{"formula": "SnGeSi2O8", "sg": "Pmmm", "case": "Bi substituting for Sn, 1 in 4", "xc": "PBE", "remark": "doubtful: the moment doesn't fit the electron count, so bands are partly filled on this k-mesh", "total magnetic moment per cell [μB]": 0.781, "maximum spin magnetic moment on a single atom [μB]": 0.166}
{"formula": "GeSi₂O₆", "sg": "C2", "case": "nitrogen-on-oxygen substitution (site 1 of 3), 16.7% N", "xc": "PBEsol", "total magnetic moment per cell [μB]": 1, "maximum spin magnetic moment on a single atom [μB]": 0.726}